Q: What does SG4 give for a neutral Ca vacancy (13-fold site) in tetragonal SrCa3Zn2 (P4mm) (periodic cell with 24 atoms)?
A: The density of states N(E) averaged over approximately E_F ± 0.4 eV is 0.899 states/eV per atom.

Task: estimate the DFT-PBEsol result for a neutral W vacancy (site 3 of 7) in Ta4NbW11 (P-4m2) (32-atom cell).
Answer: density of states N(E) averaged over approximately E_F ± 0.4 eV 0.577 states/eV per atom